Computed values

Ni₂AuIn₂(101) surface (P4/mbm), 12.0 Å thick layer
functional: r2SCAN
calculated energy band gap: 0.0 eV